Calculated properties

We ran r2SCAN meta-GGA on a (100) film of Ir3Ni (about 8 Å thick, with Ru for the outermost Ir) and found that its density of states within about 0.2 eV of the Fermi energy is 1.594 states/eV per atom.

We ran DFT-LDA on a neutral P vacancy (site 4 of 6) in InGaAl4P6 (P3m1) (48-atom cell, from the pure elements) (remark: doubtful: it includes the strain energy of another functional's geometry) and found that its energy of formation is 4.23 eV.

We ran r2SCAN meta-GGA on neutral antisite Pt on the Zn sublattice (site 1 of 5) in PtSr₂Zn₇ (No. 115) (simulation box of 30 atoms) and found that its average outward movement of the atoms coordinating the defect site is -0.005 Å and its maximum host-atom displacement Δr_max is 0.230 Å.

When a neutral S vacancy (site 3 of 4) in Bi₅S₇ (No. 12) (simulation box of 36 atoms) is calculated with HSE06 hybrid DFT, the density of states within about 0.4 eV of the Fermi energy is 0.171 states/eV per atom.

When Mg3La4Ge (P4/mmm) is calculated with DFT (PBEsol) (remark: without LO-TO splitting), the highest-frequency Γ mode without LO–TO splitting is 199 cm⁻¹.

When the (311) surface of VPt3 (Pm-3m) (7.0 Å film) is calculated with r2SCAN meta-GGA, the density of states within about 0.2 eV of the Fermi energy is 0.818 states/eV per atom, the electron spin polarization in an energy window around EF is 40.60 % and the largest local spin magnetic moment μ_spin is 1.754 μ_B.

When AgHg₂Li₃Se₈Si₂ (No. 1) is calculated with DFT (PBEsol), the average distance from Ag to its 4 nearest neighbors is 2.598 Å.

We ran r2SCAN meta-GGA on a neutral Cu-on-Ga antisite in Cu9ZnGa2 (P4/mmm) (48-atom cell, from the pure elements) and found that its energy of formation is 0.35 eV.

We ran vdW-DF3-opt1 on the (0001) surface of hexagonal YH3O3 (P63/m) (8.7 Å film) and found that its ionization potential (IP) is 5.62 eV.

We ran DFT-LDA on AlNbO₄ (No. 13) (remark: doubtful) and found that its harmonic average of the effective mass of holes over crystal directions is 2.047 m₀.

When a (101̄0) slab of Ca₃STe₂ (No. 194) (11.0 Å slab) is calculated with DFT-LDA (remark: doubtful: the cells may differ in a second way, such as a distortion that only some of them made, so their differences needn't come from the stated change), the calculated bandgap energy is 0.42 eV.

When Si replacing As in AsO₃Sc (No. 160) (1 in every 7 substituted) is calculated with HSE06 hybrid DFT, the calculated largest eigenvalue gap in the neighborhood of the Fermi level is 3.110 eV, the calculated HOMO-LUMO energy gap ΔEHL is 3.110 eV, the net magnetic moment of the simulation cell (spin only) is 1 μ_B and the largest local spin magnetic moment μ_spin is 0.296 μ_B.

When As replacing S (next to 3 Ta) in HfS₂TaTe₂ (No. 156) (1 in every 8 substituted) is calculated with r²SCAN+rVV10, the density of states within about 0.4 eV of the Fermi energy is 0.419 states/eV per atom.

We ran r2SCAN meta-GGA on the neutral Li interstitial in alpha-OsP₄ (P-rich case, periodic cell with 30 atoms) and found that its energy of formation is 1.29 eV.

We ran r2SCAN meta-GGA on a (001) slab of Co₂Ni (No. 141) (10.3 Å slab) and found that its magnetic moment per atom is 1.46 μB per atom.

We ran HSE06 hybrid DFT on a (001) slab of ordered K₀.₅Li₀.₅CuCl₂ (No. 23) (12.0 Å slab) and found that its ionization potential (IP) is 6.33 eV.

When a (001) slab of H₄N₂Sr (No. 141) (13.6 Å slab) is calculated with optPBE-vdW, the ionization potential (IP) is 4.06 eV.

When Mn replacing In in w-InN (12.5% Mn doping) is calculated with PBEsol+DMFT, the largest paramagnetic-state d-shell local moment at long times is 3.859 μ_B and the instantaneous d-shell moment (maximum over sites) is 4.012 μ_B.

We ran PET-OMat-S (machine-learned potential) on a (100) slab of CrW₈ (No. 139) (9.4 Å slab) and found that its E_surf is 3.71 J/m^2.

We ran PET-OMat-S (machine-learned potential) on a (101) slab of BNi₂Rh₄Ti₂ (No. 139) (17.7 Å slab) and found that its E_surf is 2.00 J/m^2.

When Ti replacing Hf (site 1 of 2) in ordered HfTa₀.₅Nb₁.₅N₃ (No. 156) (1 in every 8 substituted) is calculated with DFT (PBEsol), the substitutional energy is -0.15 eV.

We ran SOGGA on the (11-20) surface of Y2CuAs2 (P63/mmc) (8.1 Å film) and found that its density of states within about 0.2 eV of the Fermi energy is 0.551 states/eV per atom.

We ran HISS on a (111) slab of Pd₂Si (No. 225) (13.1 Å slab) and found that its work function φ is 4.42 eV. Measurements on Pd2Si (P-62m) find a work function of 5.1 eV.

We ran r2SCAN meta-GGA on Ag replacing In (site 2 of 3) in In₈La₂Rh (No. 123) (12.5% Ag doping) (remark: doubtful: the average over energy may be far from the value at the Fermi level itself, and can even change the other way) and found that its density of states within about 0.4 eV of the Fermi energy is 0.415 states/eV per atom.